Computed values

amorphous SiO2 with 4.1 Si-CH3 per nm², C atom (bonded to 3 H and O; C-O 1.42 Å; one of 2 alike) of intact adsorbed Hf(OMe)4, coverage 0.69 per nm²
functional: HSE06 ΔSCF on r²SCAN+rVV10 geometries
remark: not checked against measurements; one small patch, and a learned potential made the glass
C 1s core-level shift vs. C bonded to 3 H and O in gaseous hafnium tetramethoxide: -1.25 eV

Ru2Si in Pnma, interstitial Ru (Ru_i)
functional: DFT-PBEsol
remark: the same calculation in r2SCAN missed its lab check on diffusion in compounds; its lowest form is Ru on Si's site plus Si interstitial; a lower path may exist
migration energy along a: 1.43 eV
diffusion activation energy Q along the a axis, defect formation plus migration, stoichiometric composition at 300 °C: 5.07 eV
migration barrier along the a axis relative to the lowest metastable state on the path: 0.61 eV
saddle-point energy relative to the unreconstructed defect, along a: 0.52 eV

TiN(001)/m-HfO2(010)/TiN(001) stack with 7.5 extra O atoms per nm², O atom (bonded to 1 Si at 1.73 Å and 3 Hf at 2.26 to 2.27 Å; bonded to the added Si; 4.4 Å into the monoclinic HfO2(010) from the electrode's outer plane) at Si on Hf's site (3.4 Å into the monoclinic HfO2(010) from the electrode's outer plane) in a stack
functional: LAK ΔSCF on r²SCAN geometries
remark: atoms' shifts narrowly missed their lab check; one small model of the interface
O 1s chemical shift relative to the same atom in the absence of the defect: 1.25 eV

S on the Ni sublattice at the Σ3 (111)[1-10] symmetric tilt GB of CaF2-type NiSi2, 1 solute atom per 0.88 nm²
functional: DFT-r2SCAN
remark: not checked against measurements
Rice-Wang strengthening energy per solute atom (positive = strengthening, negative = embrittling), solute in its most stable site on either fracture surface: -1.22 eV
Δ(2γ_int), solute at its most stable site on either fracture surface: -0.22 J m⁻²
E(solute at its most stable site on either fracture surface) − E(solute substituted in bulk NiSi2): -3.68 eV

monoclinic hafnia in P21/c, substitutional Cr on the Hf site (CrHf), charge +1, spin 1/2, about C1 symmetry, nucleus: Hf with 7 O at 2.05 to 2.28 Å, 3.32 Å from the atom with the most spin
functional: r²SCAN on HSE06 geometries
remark: hardly checked against measurements for such a metal; the isotropic part lacks core polarization
¹⁷⁷Hf isotropic hyperfine parameter a_iso: 14.2 MHz
¹⁷⁷Hf dipolar HFC A_dip (A∥ = A_iso + 2A_dip): 0.84 MHz

rock salt magnesia, substitutional Rh on the Mg site (RhMg), defect charge +1, concentration 1e20 cm⁻³, carrier-phonon scattering not included
functional: PBEsol (partly with r²SCAN force constants) + T-matrix and Boltzmann transport
remark: the same calculation in r2SCAN missed its lab check on dopants that give free carriers; the defect's scattering is probably a little low
lattice thermal conductivity at 300 K with a boundary scattering length of 20 nm: 17.2 W/(m·K)
lattice thermal conductivity at 300 K with a boundary scattering length of 100 nm: 26.3 W/(m·K)
lattice thermal conductivity at 300 K with a boundary scattering length of 1000 nm: 34.2 W/(m·K)

aqueous reaction SiF3-CH3 + H2O (Si–C cleavage, low-k organosilicate cluster model), associative pathway in pure water, 3 extra explicit H2O
functional: PBE0-D3(BJ)/SMD//B3LYP-D4
remark: this method missed its lab check
G_rel of the reactant complex (RC) at 25 °C, with the infinitely separated reactants set to zero: 23.1 kJ mol⁻¹
G_rel of the 1st TS (forming Si–O bond, 25 °C, zero at separated reactants): 35.6 kJ mol⁻¹
Gibbs free energy of the intermediate (adduct) relative to the separated reactants at 25 °C: 32.0 kJ mol⁻¹
Gibbs energy at 25 °C of the second activated complex (Si–C bond scission and 2 hydrogen transfers) taking the separated reactants as zero: 147.9 kJ mol⁻¹
ΔG_PC relative to isolated reactants (T = 25 °C): -50.4 kJ mol⁻¹

gaseous MoI⁻, septet, anion of: molybdenum monoiodide
functional: ωB97X-D3(BJ)
molybdenum–iodine distance: 2.790 Å

AlN(10-10) fully covered with Al–NH2 and N–H groups (one adsorbate per top-layer Al or N), band of the antisymmetric N-H stretch of weakly hydrogen-bonded NH2 bonded to Al (one mode per cell) at the reacting site after the step N-H* + Hf(NMe2)4 → N-Hf(NMe2)3* + HNMe2, 0.9 nm² per periodic cell
functional: DFT-PBEsol
remark: not checked against measurements; the product may have lower forms
absolute IR intensity A per cell (E-field perpendicular to the surface): 0.0 km/mol

wurtzite gallium(III) nitride, substitutional Fe on the Ga site (FeGa), charge -1, spin 2, about Cs symmetry, nucleus: Ga with 4 N at 1.90 to 1.96 Å, 3.18 Å from the atom with the most spin, mean of 2 alike
functional: PBEsol on HSE06 geometries
remark: not a gapped ground state in this method
C_Q(⁶⁹Ga): -11.6 MHz
net unpaired spin inside the atomic Voronoi polyhedron: 0.010 electrons

cleavage of one I atom from adsorbed ScI3 to form ScI2* and I* on the Sc/Si termination of ScSi(010) (axes chosen so that c < a < b)
functional: harmonic transition-state theory on optB88-vdW//rev-vdW-DF2
remark: the same calculation in rev-vdW-DF2 missed its lab check on barriers; the program warned about an electronic state
log₁₀(k_−1/s⁻¹), reverse step, per site with θ = 1 for each reacting adsorbate, T = 300 °C: 9.5

Ru (0001), bare, reaction HfCp(NMe2)3 → C11H22HfN3* + H* (by C-H scission; HfCp(NMe2)3 = (cyclopentadienyl)tris(dimethylamido)hafnium) at a full inhibitor layer of thiophene (bound by thiophene → C4H4S*; 2.5 per nm²), less one molecule per cell,, cell footprint 1.57 nm², gas pressure set to 10 Pa
functional: transition-state theory on rev-vdW-DF2//r²SCAN+rVV10
remark: not checked against measurements; assumes that the H is carried off; with estimated vibrations
log10(net TOF / s⁻¹) at 150 °C, without competing reactions: 1.5
log10(net TOF / s⁻¹) at 250 °C, without competing reactions: -0.1
log10(net TOF / s⁻¹) at 350 °C, without competing reactions: -1.2